When the neutral cobalt vacancy in MnCoNi$_{6}$ (P4/mmm) (32-atom supercell, elemental reference states) is calculated with MACE-MPA-0 (machine-learned potential), the E$_{form}$ is 1.27 eV. When the neutral palladium vacancy (next to 3 Ag, 3 Pd and 5 Sn) in Pd$_{2}$AgSn$_{2}$ (P3m1) (30-atom supercell, elemental reference states) is calculated with PBEsol, the E$_{form}$ is 0.84 eV. We ran PBE+D3(BJ) on a neutral native molybdenum interstitial in WMoS$_{4}$ (P$\bar{6}$m2) (referenced to the elemental phases, 24 atoms per supercell, biaxial ε$_{∥}$ = -3% in (0001)) and found that its E$_{form}$ is 2.60 eV. When the neutral oxygen vacancy (site 2 of 3) in BaSrNb$_{2}$O$_{6}$ (P4/mmm) (30-atom supercell, elemental reference states) is calculated with PBEsol, the E$_{form}$ is 6.12 eV. When the neutral fluorine vacancy (next to 1 H) in KH$_{3}$F$_{4}$ (R$\bar{3}$c) (32-atom supercell, elemental reference states) is calculated with PW91 (remark: doubtful: it includes the strain energy of another functional's geometry), the E$_{form}$ is 6.00 eV. We ran LAK on a neutral copper interstitial defect in GeSi$_{3}$C$_{3}$Sn (P3m1) (32-atom supercell, elemental reference states) (remark: doubtful: it includes the strain energy of another functional's geometry) and found that its E$_{form}$ is 2.12 eV. When the neutral aluminum vacancy in Ti$_{2}$AlN$_{3}$ (P$\bar{1}$) (36-atom supercell, elemental reference states) is calculated with PBE, the E$_{form}$ is 0.65 eV. When a neutral H interstitial in wurtzite AlN (P63mc) (48-atom cell, Al-rich) is calculated with LDA (remark: doubtful: it includes the strain energy of another functional's geometry), the E$_{form}$ is 2.56 eV. We ran PBEsol on the neutral sulfur vacancy in Hf$_{2}$P$_{2}$S (P$\bar{3}$m1) (30-atom supercell, elemental reference states) (remark: doubtful: it includes the strain energy of another functional's geometry) and found that its E$_{form}$ is 3.26 eV. We ran PBE on a neutral ruthenium-on-titanium antisite in B2 TiRu (Pm$\bar{3}$m) (32-atom supercell, Ti-rich conditions) and found that its E$_{form}$ is 4.22 eV. We ran r2SCAN on a neutral lead-on-sulfur antisite (site 1 of 3) in Pb$_{3}$Sn$_{2}$S$_{5}$ (C2/m) (30-atom supercell, elemental reference states) (remark: doubtful) and found that its E$_{form}$ is 2.31 eV. When a neutral Ga-on-In antisite in InGaAsSb (R3m) (28-atom cell, from the pure elements) is calculated with PBE, the E$_{form}$ is -0.05 eV.